{"compound": "pristine Al(110)", "system": "recoil ejection of Al from the surface, one recoil event of 4.102 eV, momentum normal to the surface and toward the vacuum, outermost Al held to the surface by 7 Al–Al bonds, 0.90 nm² cell at 0 K", "method": "r2SCAN molecular dynamics", "force pulling the Al back (at 92.94 fs) [eV/Å]": 0.73, "force pulling the Al back (at 116.28 fs) [eV/Å]": 0.36}